{"compound": "Fm-3m NbC(100)/Fm-3m Th(100)", "method": "r²SCAN+rVV10", "work of separation per unit area [J/m2]": 2.61, "minimum atom–atom distance between film and substrate [Å]": 2.58, "CPD [eV]": 0.154}